DFT results

1. PtZnO2 (space group Pmmm, no. 47): r²SCAN net moment 0.00 μB/atom